Calculated properties

Calculations on a F–Si defect pair (F_O–Si_Hf) in o-HfO2 (Pca21, no. 29) (charge +1, at a 3-fold site of O, C1 symmetry, local vibrational mode: the highest of 3) with PBEsol at r²SCAN's lattice (remark: its lab check passed, but had no case like this) yield a harmonic wavenumber of 952 cm-1.
With DFT (r2SCAN), we obtain for an Al–F defect pair (Al_Si–F_O) in zircon-type HfSiO4 (charge 0, Cs symmetry, local vibrational mode: the only one, in a phonon gap) (remark: its lab check passed, but had no case like this; may lie within the host's longitudinal optical band) a harmonic wavenumber of 585 cm-1.
With ωB97M-V//ωB97X-D3(BJ), we obtain for the gas-phase insertion GeH4 + SiHCl → GeH3SiH2Cl a reaction enthalpy at 298 K of -189.6 kJ/mol, a Gibbs energy of reaction at 100 °C and 1 bar of -138.4 kJ/mol, a Gibbs energy of reaction at 200 °C and 1 bar of -124.6 kJ/mol, a Gibbs energy of reaction at 300 °C and 1 bar of -110.9 kJ/mol and a Gibbs energy of reaction at 400 °C and 1 bar of -97.3 kJ/mol.
Calculations on an O atom (in C4H10AlO3; bonded to 2 O) of the adsorbed product of the step O-AlEt2* + O3 → O-AlEt(CH2CH2-OOOH)* (earlier: AlEt3 monomer binds at O-H and loses Et as C2H6) on α-cristobalite SiO2(101) with 4.9 single silanols per nm² (coverage 0.61 per nm²) with r²SCAN on r²SCAN+rVV10 geometries (remark: the product may have lower forms; less sure, as electrons probably drifted into a level that the hole pulls down) yield a Bader charge of O (with the core hole, counting its charge) of 0.03 e and an adsorbate's gain of Bader electrons with the core hole (which overstates the charge transfer) of 0.11.
Calculations on a Ga–vacancy defect pair (Ga_Ti–Va_O) in rutile TiO2 (charge +2, spin 1/2, about C1 symmetry, nucleus: O with 2 Ti at 1.91 to 2.00 Å and 1 Ga at 1.96 Å, 2.67 Å from the atom with the most spin) with hybrid DFT (HSE06) yield a net p spin on the atom (in its PAW sphere) of 0.020 electrons.
Calculations on an In atom (bonded to 6 O; 2.95 Å from the defect) at interstitial H (charge +1; as a hydroxyl; nearest metals Ga at 2.4 Å, In at 2.5 Å, In at 2.8 Å, In at 2.9 Å and In at 3.0 Å) in amorphous multicomponent oxide with In, Ga and Zn cations in a mole ratio of 3:2:1 with HSE06 on r²SCAN geometries (remark: such values missed their lab check, which had only other elements; a learned potential made the glass) yield a quadrupole coupling C_Q of ¹¹⁵In of -325 MHz.
With PBEsol on r²SCAN+rVV10 geometries, we obtain for a shorted capacitor of polar (Pca21) Hf0.5Zr0.5O2 (001) between Ti-ended TiN(111) electrodes (8 cation planes thick, ordered alloy, rock-salt TiN strained to fit the film, abrupt single-domain model, polarization counted from cubic fluorite, with Mo in place of the metal of the electrode's first plane at its top interface) (remark: not checked against measurements) a difference between the polarities in the two interfaces' mean electron barrier (polarized up minus down) of 0.52 eV and an energy difference between the polarities (polarized up minus down) of -1.08 J/m².
Calculations on F on O's site next to Li on Ga's site in beta-Ga2O3 (C2/m) (charge 0, spin 1/2, on the Ga site with 4 O at a mean 1.84 Å and the O site with 3 Ga at a mean 1.91 Å, about C1 symmetry, nucleus: Ga with 4 O at 1.82 to 1.89 Å, 1.89 Å from the atom with the most spin) with PBEsol on HSE06 geometries (remark: the isotropic part lacks core polarization) yield an isotropic ⁶⁹Ga hyperfine coupling a of -69.9 MHz and an axial ⁶⁹Ga hyperfine coupling b (A∥ = a + 2b) of 1.39 MHz.
With hybrid DFT (HSE06), we obtain for an O atom (bonded to 1 B at 1.37 Å and 1 Si at 1.66 Å with an angle of 144°; bonded to the added B; 5.4 Å into the amorphous Si4O5N2 from the interface) at a Si dangling bond (backed by two N and one O) with B in place of the Si (charge 0; 4.0 Å into the amorphous Si4O5N2 from the interface) in a stack of Si4O5N2 on Si(001) (remark: one small model of the interface) an intrinsic-atomic-orbital (IAO) charge of O (ground state) of -0.69 e.
Calculations on a C atom (in CH3; bonded to 3 H, and to Si of the surface) of reacted AlMe2Cl (split into CH3AlCl (on Si) and CH3 (on Si)) on clean Si(111)(2×2), adatom–rest-atom model (at a coverage of 0.65/nm²) with r²SCAN ΔSCF on r²SCAN+rVV10 geometries (remark: its lab check passed, but had no case like this; the real surface's full reconstruction is left out; other products may be lower) yield a core-level C 1s binding energy (from the vacuum level of the adsorbate-free surface, calibrated to one measured line) of 288.97 eV.
With HSE06 on r²SCAN geometries, we obtain for Pb-doped InGaZnO4 (R3m, 11.1% of Zn sites substituted, 1.4×10²¹ cm⁻³) (gallium and zinc occupying different crystal layers, neutral dopant superlattice, r2SCAN cell parameters of the undoped host, SOC excluded) (remark: not checked against measurements; the conduction band edge is ill-defined) a shift on doping of the lowest level into which the conduction band edge splits of -1.597 eV, a spectral weight of the lowest level into which the conduction band edge splits of 33 %, a shift on doping of the second-lowest level into which the conduction band edge splits of 0.499 eV and a spectral weight of the second-lowest level into which the conduction band edge splits of 66 %.
With DFT (PBEsol), we obtain for a single Au adatom at a close-packed step of V(110) a distance to the nearest V atom (at the step's foot) of 2.56 Å, a Bader charge (at the step's foot) of -0.93 e and a magnitude of its Hirshfeld spin moment (at the step's foot) of 0.00 μB.
Calculations on Be migration by the vacancy mechanism in TiTaN2 (I41/amd) (an ordered alloy, on N's site, paired with a vacancy of N) with optB86b-vdW on r²SCAN geometries (remark: not checked against measurements) yield a solute-vacancy binding energy (positive if they attract) of 0.55 eV.
With PBE0-D3(BJ) on r²SCAN+rVV10 geometries, we obtain for the reaction S-S + HCl → S-Cl + H-S of one molecule with one S-S bond in amorphous GeS2 (at one 2.06 Å bond picked for a low product, with the attacked S bonded to 1 S and 1 Ge, and the leaving S to 1 S and 1 Ge at an angle of 114° to the bond) (remark: a learned potential made the glass) a theoretical gap of the cell at Γ (before the molecule comes) of 2.72 eV, a theoretical gap of the cell at Γ (with the molecule beside it, before it reacts) of 2.74 eV, a theoretical gap of the cell at Γ (at the transition state) of 2.12 eV and a theoretical gap of the cell at Γ (in the product) of 2.71 eV.
Calculations on the reaction PF* → F* + P* on Al/Ru-terminated RuAl(110) with optB88-vdW//rev-vdW-DF2 (remark: the same calculation in rev-vdW-DF2 missed its lab check) yield an activation barrier from the adsorbed reactant of 0.04 eV.
Calculations on a Ge–O defect pair (Ge_C–O_C) in C (Fd-3m, no. 227) (charge +1, spin 1/2, about Cs symmetry, nucleus: O with 2 C at 1.47 Å and 1 Ge at 1.77 Å, part of the defect, 2.09 Å from the atom with the most spin) with hybrid DFT (HSE06) yield an isotropic ¹⁷O hyperfine coupling a of -203 MHz, an axial ¹⁷O hyperfine coupling b (A∥ = a + 2b) of -11.7 MHz, a quadrupole coupling eQVzz/h of ¹⁷O of 10.2 MHz, a field-gradient asymmetry η of 0.85, a net spin on the atom (in its Voronoi cell) of 0.087 electrons and a net s spin on the atom (in its PAW sphere) of 0.020 electrons.
With DFT (r2SCAN), we obtain for an O atom (bonded to 3 Ga; 2.63 Å from the defect) at interstitial H (charge +1; as a hydroxyl; nearest metals Ga at 2.4 Å, Ga at 2.4 Å, Ga at 2.8 Å, Ga at 3.0 Å and Ga at 3.1 Å) in amorphous gallium zinc oxide with an atomic Ga:Zn ratio of 5:1 (remark: such values missed their lab check; a learned potential made the glass) a quadrupole coupling C_Q of ¹⁷O of 2.57 MHz and a field-gradient asymmetry η of 0.54.
Calculations on the reaction Mo(N(CH3)2)4* → Mo(N(CH3)2)3* + N(CH3)2* on Mo(321) precovered with 5.4 Al per nm² (lateral cell area: 1.67 nm²) with harmonic transition-state theory on optB88-vdW//rev-vdW-DF2 (remark: the same calculation in rev-vdW-DF2 missed its lab check on clean surfaces' barriers; may be too fast, as any rise to the separated fragments isn't counted) yield a log10 of the forward rate constant in s⁻¹ (200 °C) of 12.4, a log10 of the forward rate constant in s⁻¹ (300 °C) of 12.6, a log10 of the forward rate constant in s⁻¹ (400 °C) of 12.8 and a log10 of the reaction probability per collision from the gas (300 °C) of 0.0.
With DFT (r2SCAN), we obtain for Mo-site Zr (Zr_Mo) in MoP (P-6m2, no. 187) (chemical-potential range limited by precipitation of the pure elements or by vacancies forming spontaneously, without other compounds as competing phases) (remark: not checked against measurements) a solution energy (Mo-rich, Zr from bulk Zr) of -0.74 eV and a solution energy (P-rich, Zr from bulk Zr) of -2.16 eV.
With optB88-vdW//rev-vdW-DF2, we obtain for the reaction W(cyclo[CCHCHCHCHCH])* → W* + cyclo[CCHCHCHCHCH]* on Si-terminated tetragonal WSi2(112) precovered with 14.5 Si per nm² (lateral cell area: 1.24 nm²) (remark: the same calculation in rev-vdW-DF2 missed its lab check on clean surfaces' barriers; the surface itself rearranges; the layer rearranges into a higher form than its reference, and a lower one may exist; the search may have missed a lower arrangement of the layer) an activation barrier from the adsorbed reactant of 0.81 eV.
With HSE06 on r²SCAN+rVV10 geometries, we obtain for Pbcn-phase HfO2 with Ti substituting 12.5% of the cations (in-plane lattice fixed to the polar phase's (111) plane at +2% biaxial strain, most stable orientation of this phase, one Hf28Ti4O64 special quasirandom structure) (remark: not checked against measurements) an energy relative to the polar Pca21 film of -22.4 meV per formula unit.
Calculations on the reaction cyclo[CH(SiCl3)CHCHCHCH]* → (Cp)* + SiCl3* on Si-terminated ZrSi2(021) (axes c < a < b) with optB88-vdW//rev-vdW-DF2 (remark: the same calculation in rev-vdW-DF2 missed its lab check) yield an activation barrier from the adsorbed reactant of 1.58 eV and an energy of the transition state relative to the gas-phase reactant of 0.05 eV.
Calculations on O_i at the a-SiO2/a-InGaZnO4 interface (model no. 2) (1.9 Å from interface 2 in a-SiO2, bonded to 1 O for q = +1 and to 1 In + 1 Si for q = -2) with HISS (remark: one site in one model; shallow levels aren't counted; includes a wider rearrangement of the stack; the defect moves or rebonds away from this site) yield a stable charge with the Fermi level at the VBM of amorphous InGaZnO4 of 1 e and a stable charge with the Fermi level at the CBM of amorphous InGaZnO4 of -2 e.
Calculations on orthorhombic MgZnO2 (Pmc2₁) doped with F at 1.56% of the O sites, i.e. 6.6×10²⁰ F per cm³ (ordered alloy, periodic array of neutral dopants, site beside 2 Mg and 2 Zn, at the undoped r2SCAN lattice, site symmetry m, no spin-orbit coupling) with TASK on r²SCAN geometries (remark: not checked against measurements; another form is close in energy, and other methods may prefer it) yield a Fermi level above the conduction band edge (undoped host with as many electrons in jellium) of 0.691 eV.